Computed values

Within r²SCAN ΔSCF on r²SCAN+rVV10 geometries, a surface O atom (bonded to 2 Hf, and to C of the adsorbate; 0.7 Å below the adsorbate-free surface's top heavy atom) beside intact adsorbed Mo(CO)6 on hydroxylated (-111) surface of monoclinic HfO2 with 2.3 terminal and 2.3 bridging OH groups per nm² (θ = 0.76 nm⁻²) (remark: its lab check passed, but had no case like this; a bond of the surface opens) is found to have a core-level O 1s binding energy (from the vacuum level of the adsorbate-free surface, calibrated to one measured line) of 536.69 eV, a core-level O 1s binding-energy shift (relative to the substrate's own line) of 1.49 eV, an initial-state part of the O 1s shift (relative to the substrate's own line) of 1.02 eV and a final-state (screening) part of the O 1s shift (relative to the substrate's own line) of 0.47 eV.
Within ωB97M-V/SMD//B3LYP-D4 with no outer waters, the aqueous species Pb(C3H4N2)(OH)(H2O)2⁺ (seesaw, singlet, ligand bound by 1 ring N, protonated at ring N; ligand, in any protonation state: imidazole) is found to have a Wiberg bond order from Pb to the ligand's ring N of 0.37, a Wiberg bond order from Pb to hydroxide of 0.58 and a Wiberg bond order from Pb to water of 0.19.